Calculated properties

Compound, Method, Ir-C distance in the transition state (breaking bond) [Å], Magnitude of the transition state's imaginary frequency (rigid slab) [cm-1], Net Bader charge on the adsorbate in the transition state [e], Zero-point correction to the forward barrier [eV]
ligand-dissociation step Ir(cyclo[C(CHCH3)CHCHCHCH])(CO)2* ⟶ Ir(CO)2* + cyclo[C(CHCH3)CHCHCHCH]* at the Ir(111) surface, rev-vdW-DF2, 2.78, 46, -0.28, -0.07